Simulation summary

ωB97X-D3(BJ) run on gaseous Re(NH2), name: amidorhenium finished: vibrational zero-point energy = 0.650 eV